According to DFT (r2SCAN), bismuth diffusion along the Σ11 (113)[1-10] symmetric tilt grain boundary in face-centered cubic copper (remark: this method missed its lab check) has an energy barrier for migration along [1-10] of the pair formed by Bi on a Cu site and a Cu vacancy of 1.21 eV and an energy barrier for migration along [33-2] of the pair formed by Bi on a Cu site and a Cu vacancy of 1.42 eV. At the RPBE level, bismuth interfacial diffusion at the coincidence-lattice interface of Cu(111) against Ru(0001) (13:12 interface supercell, azimuthal rotation 16.1°, misfit strain of -2.7% and -2.7% taken up by Ru) (remark: the same calculation in r2SCAN missed its lab check; an idealized interface) shows an energy barrier for migration along [-101] of the pair formed by Bi on a Cu site and a Cu vacancy of 1.06 eV and an energy barrier for migration along [1-21] of the pair formed by Bi on a Cu site and a Cu vacancy of 1.06 eV.